DFT results

formula & system & method & remark & result \\
\hline
GaN & N vacancy adjacent to substitutional P on the N site, charge 0, Cs symmetry, local vibrational mode: the 2nd highest of 3, mainly a stretch of Ga-P, in a phonon gap & PBEsol at r2SCAN's lattice & its lab check passed, but had no case like this & harm. freq. 437 1/cm \\
α-cristobalite SiO$_2$(101) surface with 4.9 single silanol groups per nm² & band of the C-H stretch of CH2 bonded to C and N (the 3rd highest in wavenumber of 3 such; 2 modes per cell) at the reacting site after the step O-H* + SiMe3(NC4H8) → O-SiMe2(NC4H8)* + CH4, lateral cell size 1.6 nm² & GGA-PBEsol & such values missed their lab check in r2SCAN+rVV10; the product may have lower forms & harmonic freq. (intensity-weighted avg.) 2896 1/cm \\
otherwise H-terminated Si(110) & band of the antisymmetric C-H stretch of CH3 bonded to Si (2 modes per cell) at the reacting site after the step SiH3CH3(g) → SiH2CH3* + H* (at two bonded surface atoms (bare Ge and bare Ge)), lateral cell size 1.3 nm² & r2SCAN+rVV10 & the product may have lower forms & harmonic freq. (intensity-weighted avg.) 3102 1/cm; anharmonic vibrational frequency in the Morse approximation 2975 1/cm; harmonic freq. (deuterated, H → D) 2295 1/cm \\
otherwise H-covered Ge(110) & band of the bend of GeH bonded to three Ge (2 modes per cell) beside the reacting site before the step AsH3(g) → AsH2* + H* (at two bonded surface atoms (bare Ge and bare Ge)), 1.4 nm² cell & rev-vdW-DF2 & - & harmonic freq. (intensity-weighted avg.) 547 1/cm \\